[BLYP] L10 CuNi, (1 1 0) face, 10.6 Å film: surface energy = 1.60 J/m²
[r²SCAN] BiSb₃Te₆ (space group Pm) (remark: doubtful: the gap is so narrow that the bands may be inverted): mean electron effective mass = 0.10 electron masses